Within transition-state theory on HSE06-D3(BJ)//r2SCAN+rVV10, the reaction O-[C5H15N2Si]* + MoCl5 → O-MoCl4* + [C5H15N2Si]Cl at a full inhibitor layer of tris(dimethylamino)(methyl)silane (bound by SiMe(NMe2)3 + H* → SiC5H15N2* + C2H7N; 1.4 per nm²) on amorphous SiO2 with 4.1 OH per nm² (1.45 nm² cell, gas at 10 Pa) (remark: not checked against measurements; its electronic state is in doubt; one patch of a glass that a learned potential made; the adsorbed precursor is ionized, so this holds only at about one per cell; the slab has a lower form; with estimated vibrations) is found to have a log10 of the net turnover frequency in s⁻¹ at 250 °C, neglecting competing reactions of -13.1, a log10 of the net turnover frequency in s⁻¹ at 400 °C, neglecting competing reactions of -10.3 and a log10 of the net turnover frequency in s⁻¹ at 550 °C, neglecting competing reactions of -8.5.